Crystal & Case & Theory & Remark & Molecular adsorption energy (negative if bound) [eV] \\
\hline
dried a-SiO2 with strained, exposed Si sites and 1.4 free OH/nm² & Mo(CO)6 adsorbed, 1.45 nm² supercell & r²SCAN+rVV10 & not checked against measurements; one patch of a glass that a learned potential made; the slab has a lower form & -0.67 \\
bare Cu(111) & tricarbonyl(2,3-dimethylbutadiene)ruthenium adsorbed on a full inhibitor layer of butanethiol (bound by BuSH → C4H9S* + ½ H2; 6.1 per nm²), 1.48 nm² cell & r²SCAN+rVV10 & not checked against measurements & -0.40 \\
a-Al2O3 with an OH site density of 7.2 sites/nm² & (diethylamino)trimethylsilane adsorbed, 1.11 nm² supercell & rev-vdW-DF2//r²SCAN+rVV10 & not checked against measurements; one patch of a glass that a learned potential made; the slab has a lower form & -1.00 \\
clean (110) facet of W & tetrakis(dimethylamido)titanium adsorbed, 1.13 nm² supercell & optB88-vdW//r²SCAN+rVV10 & not checked against measurements & -3.23 \\
bare (001) face of TiSi2 in the C54 structure (Strukturbericht notation) & HfCl4 adsorbed on a full inhibitor layer of acetylacetone (enol) (bound by Hacac → C5H7O2* + H*; 2.6 per nm²), less one molecule per cell,, 1.57 nm² supercell & r²SCAN+rVV10 & not checked against measurements; the slab has a lower form & -3.01 \\
amorphous HfO2 with 6.7 OH per nm², carrying the product of Ru(dmbd)(CO)3 → Ru(dmbd)(CO)2* + CO & H2 adsorbed, 1.19 nm² cell & rev-vdW-DF2//r²SCAN+rVV10 & not checked against measurements; one patch of a glass that a learned potential made; the precursor's own reaction is doubtful & -0.07 \\
clean (100)-oriented TiN surface & trimethoxy(propyl)silane adsorbed, 1.16 nm² supercell & optB88-vdW//r²SCAN+rVV10 & not checked against measurements; crowded by its periodic images & -2.13 \\
wurtzite CoO(0001) with 5.7 bridging OH per nm² (a model of cobalt's native oxide) & tetrakis(dimethylamido)hafnium adsorbed on a full inhibitor layer of butanethiol (bound by BuSH + OH* → C4H9S* + H2O; 5.7 per nm²), less one molecule per cell,, 1.40 nm² cell & optB88-vdW//r²SCAN+rVV10 & not checked against measurements; this method nearly closes the oxide's gap & -0.76 \\
NH2/NH-terminated amorphous Si3N4 (4.3 NH2/nm², 4.3 NH/nm²) & tricarbonyl(trimethylenemethane)ruthenium adsorbed on a full inhibitor layer of dichlorodimethylsilane (bound by SiMe2Cl2 + H* → SiC2H6Cl* + HCl; 2.6 per nm²), less one molecule per cell,, 1.16 nm² supercell & rev-vdW-DF2//r²SCAN+rVV10 & not checked against measurements; one patch of a glass that a learned potential made; the slab has a lower form & -0.52 \\
clean (0001) facet of Ru & tricarbonyl(trimethylenemethane)ruthenium adsorbed on a full inhibitor layer of HCOOH (bound by HCOOH → CHO2* + ½ H2; 7.6 per nm²), less one molecule per cell,, 1.57 nm² supercell & optB88-vdW//r²SCAN+rVV10 & not checked against measurements; the inhibitors move aside, over an unknown barrier & -0.78 \\
Cu2O(100) with 5.6 bridging OH/nm² (model of native copper oxide) & MoCl5 adsorbed on a full inhibitor layer of ethanol (bound by EtOH + OH* → C2H5O* + H2O; 5.6 per nm²), 1.43 nm² supercell & HSE06-D3(BJ)//r²SCAN+rVV10 & not checked against measurements; its electronic state is in doubt; the adsorbed precursor is ionized, so this holds only at about one per cell & -0.80 \\
a-Ta2O5 with an OH site density of 4.7 sites/nm² & 3-hexyne adsorbed, 1.27 nm² supercell & r²SCAN+rVV10 & not checked against measurements; one patch of a glass that a learned potential made; the slab has a lower form & -1.00 \\
AlN(0001) fully covered by NH2 and NH3 in a 3:1 ratio, one per top Al site & tricarbonyl(2,3-dimethylbutadiene)ruthenium adsorbed, 1.00 nm² supercell & HSE06-D3(BJ)//r²SCAN+rVV10 & not checked against measurements; the polar slab has an unscreened field & -0.68 \\
hydroxylated monoclinic ZrO2(-111) with 4.5 bridging OH nm⁻² & HfCl4 adsorbed on a full inhibitor layer of butylphosphonic acid (bound by BuPO3H2 + OH* → PC4H10O3* + H2O; 4.5 per nm²), less one molecule per cell,, 1.33 nm² supercell & HSE06-D3(BJ)//r²SCAN+rVV10 & not checked against measurements; a better pose may have been missed; includes a rearrangement of the surface; the reference layer relaxed to a lower form & -0.65 \\
amorphous WO3 with 4.1 OH per nm² (a model of tungsten's native oxide) & RuO4 adsorbed, 1.46 nm² cell & r²SCAN+rVV10 & not checked against measurements; one patch of a glass that a learned potential made & -0.69 \\
clean (110) facet of Mo & bis(diethylamino)silane adsorbed on a full inhibitor layer of aniline (bound by aniline → C6H6N* + ½ H2; 2.6 per nm²), 1.54 nm² supercell & r²SCAN+rVV10 & not checked against measurements & -0.78 \\
clean (111) facet of Pt & tetrakis(dimethylamido)hafnium adsorbed, 1.07 nm² supercell & optB88-vdW//r²SCAN+rVV10 & not checked against measurements; its electronic state is in doubt & -3.66 \\